DFT results

Sc6Ru5Fe (C2/m), Pd substituting for Ru (site 1 of 3), 1 in 10 by DFT (PBEsol) → energy of substitution -1.2 eV
CaNi<sub>5</sub>Sc<sub>4</sub>(101) slab (P4/mmm), 12.4 Å film by BEEF-vdW → work function 3.7 eV
Si<sub>2</sub>Y<sub>3</sub> (P4/mbm) by HSE06 hybrid DFT → DOS near E<sub>F</sub> (about ±0.4 eV) 0.631 states/eV per atom
CsVSe3 (C2221) by MACE-MPA-0+D3(BJ) (machine-learned potential) → atomic volume 28 Å³ per atom
Ag<sub>2</sub>SSnTe<sub>2</sub>(100) slab (Cmc2<sub>1</sub>), 6.6 Å film by r²SCAN+D3(BJ) → CBM depth below vacuum 4.3 eV
Mg2RhSi (P63/mmc), (10-10) surface, 10.8 Å film by r²SCAN+SOC (remark: doubtful: it includes the strain energy of another functional's geometry) → surface energy σ 1.7 J m⁻²
MgY<sub>3</sub>Zn<sub>4</sub> (R-3m) by DFT-LDA → DOS near E<sub>F</sub> (about ±0.4 eV) 0.645 states/eV per atom
Al<sub>2</sub>CoCu(110) slab (Fm-3m), 8.2 Å film by EAM (force field) → surface energy σ 1.2 J m⁻²
As<sub>2</sub>LaZn<sub>2</sub>(10-11) slab (P-3m1), 9.7 Å film by HSEsol → calculated energy gap 0.0 eV
AlInSc<sub>4</sub>(11-20) slab (P-6m2), 7.4 Å film by r2SCAN meta-GGA → mean NN distance 2.939 angstrom, film thickness measured between the outermost atomic centers 5.239 angstrom, minimum distance between any two atoms 2.783 angstrom
Mn<sub>3</sub>SiTa<sub>2</sub>(10-10) slab (P6<sub>3</sub>/mmc), 8.3 Å film by r2SCAN meta-GGA → DOS near E<sub>F</sub> (about ±0.2 eV) 0.711 states/eV per atom, spin polarisation in the vicinity of the Fermi level -6.85 %, maximum atom-resolved spin moment 3.905 Bohr magnetons
O<sub>6</sub>RuTeTl (P312), neutral O interstitial (O<sub>i</sub>), 27-atom cell, from the pure elements by DFT (PBEsol) → energy of formation 1.5 eV
SrS<sub>3</sub> (strontium trisulfide) (Aea2), (100) surface, 16.9 Å film by MS-B86bl → surface energy σ 0.2 J m⁻²
MgZr2As2 (P4/mbm), (101) surface, 12.8 Å film by PET-OMAD-S (machine-learned potential) → surface energy σ 1.7 J m⁻²
W7Mo (P-4m2) by DFT (PBEsol) → unit cell dimension a 5.036 angstrom, cell length c 5.014 angstrom
ScInAlN3 (C2/c), (010) surface, 4.7 Å film by PET-OMat-S (machine-learned potential) → surface energy σ 1.9 J m⁻²
Co<sub>2</sub>Ni<sub>2</sub>Pt(10-11) slab (R-3m), 4.4 Å film by DFT (PBEsol) → magnetic moment 1.1 Bohr magnetons per atom
AgCu<sub>3</sub>Sb<sub>4</sub>Sr<sub>2</sub> (P-4m2), neutral Sb-site vacancy (V<sub>Sb</sub>) (site 1 of 3), 30-atom cell, from the pure elements by r2SCAN meta-GGA → energy of formation 0.5 eV
AgAlGeO4 (I-4), Pb substituting for Al, 1 in 5 by AM05 (remark: doubtful: it includes the strain energy of another functional's geometry) → energy of substitution 5.9 eV
STe<sub>2</sub>Zn<sub>3</sub> (Cc) by DFT (PBEsol) → atomic volume 25 Å³ per atom
Na6OTe2 (P-3m1) by MS0 → electron effective mass 0.24 mₑ
SSb<sub>2</sub>W (C2/m) by MACE-MPA-0 (machine-learned potential) → polycrystalline shear modulus in the Voigt-Reuss-Hill approximation 25.77 GPa, Hill Young's modulus E<sub>H</sub> 62.11 GPa, Hill-averaged Poisson ratio 0.205, longitudinal wave velocity of the polycrystalline aggregate 3.032 km s⁻¹, aggregate shear-wave velocity V<sub>S</sub> 1.847 km s⁻¹, Debye temperature from elastic wave velocities 207.0 K
GeNi<sub>5</sub>Si (P4/mmm), neutral Si-on-Ge antisite (Si<sub>Ge</sub>), 28-atom cell, from the pure elements by mBEEF (remark: doubtful: it includes the strain energy of another functional's geometry) → energy of formation -0.4 eV
AlNi<sub>5</sub>(10-10) slab (P-62m), 3.7 Å film by r²SCAN+rVV10 → work function 4.3 eV
MgMn<sub>6</sub>P<sub>4</sub> (P-6m2), neutral P-site vacancy (V<sub>P</sub>) (9-fold site), 33-atom cell, from the pure elements by r²SCAN+rVV10 → energy of formation 3.9 eV
SrYAuSe3 (P21/m), (010) surface, 10.2 Å film by r²SCAN+D3(BJ) → surface energy σ 0.8 J m⁻²
Au<sub>13</sub>In<sub>3</sub> (P-6m2), In-site Mg (Mg<sub>In</sub>) (site 1 of 2), 1 in 6 by DFT (PBEsol) (remark: doubtful) → DOS near E<sub>F</sub> (about ±0.4 eV) 0.288 states/eV per atom
MgPbS<sub>3</sub>Sn(11-20) slab (P3m1), 9.9 Å film by r2SCAN meta-GGA → calculated energy gap 0.9 eV
B<sub>4</sub>ClF<sub>19</sub>Ni<sub>4</sub> (C2) by rVV10 (remark: not the ground state) → maximum atom-resolved spin moment 1.745 Bohr magnetons
HfZr5TiN7 (Cm), Cl substituting for N (site 2 of 7), 1 in 21 by rev-vdW-DF2 → DOS near E<sub>F</sub> (about ±0.4 eV) 0.357 states/eV per atom
Cu<sub>2</sub>LiP<sub>2</sub>Tb (C2/m), Li-site Cd (Cd<sub>Li</sub>), 1 in 4 by DFT (PBEsol) → unit cell dimension a 6.831 angstrom, b 3.945 angstrom, cell length c 6.750 angstrom, doped-site bond distance d<sub>avg</sub>, averaged over the 12 nearest neighbours 2.757 angstrom, relative change in mean atomic volume 4.953 %
NiGeO3 (R-3), (0001) surface, 13.6 Å film by vdW-DF-cx (remark: doubtful: it includes the strain energy of another functional's geometry) → surface energy σ 1.2 J m⁻²